Simulation summary

We ran DFT (r2SCAN) on migration of the phosphorus interstitial in cubic Ir [Fm-3m] (at the highest-energy saddle point for 3D diffusion, P coordinated by 4 Ir) and found that its vibrational energy ħω of P in the fixed host (lower of two modes across the path) is 79 meV and its vibrational energy ħω of P in the fixed host (higher of two modes across the path) is 79 meV.
We ran r2SCAN+rVV10//rev-vdW-DF2 on the dissociation of adsorbed H2O to adsorbed OH and H on Ru(10-15) with 1.8 preadsorbed acetylacetonate ligands per nm² (1.69 nm² cell, acac: acetylacetonate) (remark: the same calculation in rev-vdW-DF2 missed its lab check on clean surfaces' barriers; the barrier may be far too high, as the path may not begin at the reactant's lowest pose; any barrier to entering the layer is left out) and found that its energy of the transition state relative to the gas-phase reactant is -0.12 eV.
When Ti-doped monoclinic HfO2 (P21/c) with 6.25% of cation sites substituted (cell and ions relaxed to zero stress, single Hf30Ti2O64 SQS cell) is calculated with DFT (r2SCAN) (remark: not checked against measurements), the mean optical permittivity is 4.67.
When the 15 non-hydroxyl O atoms (those within 4 Å of the defect) at interstitial H (charge +1; as a hydroxyl; nearest metals Ga at 2.4 Å, Ga at 2.5 Å, In at 2.7 Å, Ga at 2.8 Å and Ga at 3.0 Å) in amorphous In-Ga oxide (In:Ga = 1:5) is calculated with DFT (r2SCAN) (remark: not checked against measurements; a learned potential made the glass; without the cell's charged background, about 0.2 eV higher per unit of positive charge), the mean initial-state O 1s binding-energy shift (relative to the same atoms without the defect) is 0.12 eV.
When an In atom (bonded to 5 O; 3.70 Å from the defect) at an O vacancy holding two H (charge +2; as one H on metal and a hydroxyl; the missing O was bonded to 3 In and 1 Ga; nearest metals Ga at 1.8 Å, In at 2.3 Å, In at 2.3 Å, In at 2.3 Å and In at 3.5 Å) in amorphous multicomponent oxide with In, Ga and Zn cations in a mole ratio of 5:1:3 is calculated with HSE06 on r2SCAN geometries (remark: such values missed their lab check, which had only other elements; a learned potential made the glass), the quadrupole coupling C_Q of ¹¹⁵In is -314 MHz.
We ran HSE06 on r2SCAN geometries on an O atom (bonded to 3 Ga; 3.80 Å from the defect) at an O vacancy holding one H (charge +1; as H on metal; the missing O was bonded to 3 Ga; nearest metals Ga at 1.7 Å, Ga at 2.5 Å, Ga at 2.6 Å, Ga at 3.6 Å and Ga at 3.6 Å) in a-Ga2O3 (remark: such values missed their lab check; a learned potential made the glass; includes a lasting rearrangement of the glass) and found that its quadrupole coupling C_Q of ¹⁷O is 4.24 MHz.
We ran RPBE + defect scattering theory on the point defect Zr_{i} in hexagonal Zr4Al3 [P6/mmm] (with one Al atom displaced off-site) (remark: not checked against measurements; less reliable, as a host atom has left its site) and found that its residual resistivity in the dilute limit (averaged over directions) is 89.9 μΩ cm per at.%.
We ran r2SCAN+rVV10 on SiCl4 adsorbate on clean α-quartz SiO2(0001), siloxane-terminated (molecularly adsorbed at 0.70 per nm²) and found that its shortest nonbonded distance from adsorbate Cl to surface Si is 3.68 Å and its largest change in Si-Cl bond length on adsorption is 0.003 Å.
When wurtzite GaN with Lu on 8.33% of the cation sites (stress-free, one quasi-random Ga44Lu4N48 cell) is calculated with DFT (LDA) (remark: the same calculation in r2SCAN+rVV10 missed its lab check), the optical permittivity perpendicular to c is 5.83 and the optical permittivity along c is 6.00.
When an O atom (bonded to 2 In and 1 Zn at 2.06 to 2.11 Å) in InGaZnO4 (amorphous, quench rate = 3 K/ps) (non-defective cell, melt-quench realization 1) is calculated with DFT (r2SCAN) (remark: such values missed their lab check; a learned potential made the glass), the quadrupole coupling C_Q of ¹⁷O is 5.76 MHz and the field-gradient asymmetry η is 0.60.
We ran harmonic transition-state theory on optB88-vdW//rev-vdW-DF2 on the reaction Me-amd* → CH3NC(CH2)NCH3* + H* on Si-terminated IrSi(011) (axes b < a < c) (Me-amd: N,N'-dimethylacetamidinate) (remark: the same calculation in rev-vdW-DF2 missed its lab check on barriers) and found that its log10 of the forward rate constant in s⁻¹ (200 °C) is 1.3, its log10 of the forward rate constant in s⁻¹ (300 °C) is 3.3, its log10 of the forward rate constant in s⁻¹ (400 °C) is 4.7 and its log10 of the backward rate constant in s⁻¹ (300 °C, per site at unit coverages) is 9.5.
We ran transition-state theory on r2SCAN-D4//PBE0-D3(BJ) on the gas-phase reaction AlCl2(OtBu) → AlCl2(OH) + Me2C=CH2 (remark: not checked against measurements) and found that its log10 of the high-pressure rate constant in s⁻¹ (200 °C) is -9.6, its log10 of the high-pressure rate constant in s⁻¹ (300 °C) is -5.5 and its log10 of the high-pressure rate constant in s⁻¹ (400 °C) is -2.6.
We ran optB88-vdW//rev-vdW-DF2 on SiCl4 adsorbed on Cu(111) (remark: the same calculation in rev-vdW-DF2 missed its lab check) and found that its adsorption energy (negative if bound) is -0.51 eV and its formation energy (against HCl(g), SiH4(g) and H2(g)) is -3.77 eV.
We ran r2SCAN+rVV10 on the (21-30) 180° domain wall in wurtzite GaN (IDB*-type boundary kinked every 2½ cells, advancing by displacement of its kinks, biaxially strained by +3% in the plane normal to the polar axis) and found that its mean bond length of Ga (inside a domain) is 1.974 Å, its mean bond length of Ga (at the wall) is 1.971 Å and its mean bond length of Ga (at the moving wall's transition state) is 1.979 Å.
When the point defect Zr_{Mg} in tetragonal MgF2 is calculated with r2SCAN with HSE06 band edges (remark: less sure for a partly filled d or f shell; the host's gap may be too narrow), the transition level above valence band (+1/0) is 7.79 eV and the transition level below conduction band (+1/0) is 1.68 eV.
When a Si_Al substitutional defect at the Σ9 (221)[1-10] symmetric tilt GB in RuAl (CsCl type) (Al substitutional site, 1.7 Å off the boundary plane, 1 solute/0.80 nm²) is calculated with DFT (r2SCAN) (remark: not checked against measurements), the segregation energy from a substitutional site in bulk RuAl (negative if bound) is 0.26 eV.
We ran LDA on r2SCAN+rVV10 geometries on an unsupported (010) thin film of brookite-phase TiO2 with 3 cation layers (Miller indices referred to a 9.2 × 5.4 × 5.1 Å cell, clean surface) (remark: not checked against measurements) and found that its surface energy (mean of both faces) is 1.16 J/m2 and its magnitude of the difference between its faces' vacuum levels is 0.00 eV.
We ran r2SCAN on r2SCAN+rVV10 geometries on the reaction Si-C + NH3 → Si-NH2 + H-C of one molecule with one Si-C bond in organosilicate glass (SiCOH) with 25% of the bridging O atoms replaced by CH2 (Si32C16O48H32 supercell) (single site chosen for a low-energy product: bond length 1.84 Å, Si under attack with 3 O and 1 C neighbors, departing C with 2 H and 2 Si neighbors and angles to the bond of 106°, 111° and 117°) (remark: the same calculation in r2SCAN+rVV10 missed its lab check on reaction energies; the glass is a bond-switching model) and found that its reaction energy (from the free gas and the empty glass, negative if favourable) is -0.46 eV.
We ran DFT (PBEsol) on Pca2₁ ZrO2 with 6.25% Y on cation sites, compensated by vacancies on 1.56% of O sites ((111) thin film, in-plane biaxial strain -3%, one Zr30Y2O63 quasirandom supercell, homogeneous ferroelectric switching with the path passing through the tetragonal polymorph) (remark: not checked against measurements) and found that its switching barrier is 17.4 meV per formula unit, its energy of the reversed state relative to the start, with the dopants left in place is 13.3 meV per formula unit and its spontaneous polarization (half the charge switched along c) is 49.9 μC/cm².
When the L12 Al3Sc(111) / 4 atomic planes of bcc W(110) / L12 Al3Sc(111) junction (listed from the bottom up, matched at 3:12:3 surface cells, strained by up to 2.6%, close-packed rows parallel, the two leads aligned) is calculated with DFT (r2SCAN) (remark: an idealized interface), the interlayer spacing (between the lower Al3Sc and the W) is 2.29 Å, the shortest Al-W distance (between the lower Al3Sc and the W) is 2.67 Å and the shortest Sc-W distance (between the lower Al3Sc and the W) is 2.84 Å.
We ran rev-vdW-DF2//r2SCAN+rVV10 on the reaction [C5H7O2]* + HfCp2Cl2 → Cl* + [C5H7O2]Hf(C5H5)2Cl (HfCp2Cl2 = dichlorobis(cyclopentadienyl)hafnium) at a full inhibitor layer of acetylacetone (enol) (bound by Hacac + NH2* → C5H7O2* + NH3; 3.4 per nm²), less one molecule per cell, on amorphous Si3N4 surface with 4.3 NH2 nm⁻² and 4.3 NH nm⁻² (1.16 nm² surface unit cell) (remark: not checked against measurements; a higher saddle may lie on the way; from a constrained structure, not a true saddle; its edge-sharing tetrahedra may be unusually reactive; one patch of a glass that a learned potential made; the slab has a lower form) and found that its transition-state energy (relative to the separated reactants) is 2.84 eV and its activation barrier (from the adsorbed state) is 3.75 eV.
We ran ωB97M-V//ωB97X-D3(BJ) on gaseous RuOF3 and found that its ground-state spin multiplicity is 2.
When the first transition state along the H3PO4-mediated Si–O hydrolysis pathway of an aqueous Si(OSiH3)2Cl-OSiH3 cluster representing SiO2 (3 further explicit waters, etchant at 1 mol/L, associative path; at this point: Si-O forms) is calculated with ωB97M-V/SMD//B3LYP-D4, the Si-O Wiberg bond order (bond to the leaving group) is 0.76, the intrinsic atomic orbital charge on the central Si is 1.76 e, the intrinsic atomic orbital charge on the leaving O is -1.00 e and the Si-O Wiberg bond order (forming bond) is 0.20.
When the reaction SiCH3* + H* → CH4* + Si* on Si-terminated TiSi(210) (axes b < c < a) is calculated with RPBE//rev-vdW-DF2 (remark: not checked against measurements), the reaction energy (each species adsorbed separately) is -0.38 eV.